Computed values

## Mn2CoAl (F-43m), Ag incorporated on the Mn sublattice (next to 4 Co and 4 Mn), 1 in 16
r2SCAN meta-GGA results
remark: doubtful: the moment doesn't fit the electron count, so bands are partly filled on this k-mesh
total spin moment ms of the cell: 58.89 μB
maximum local spin moment: 3.602 μB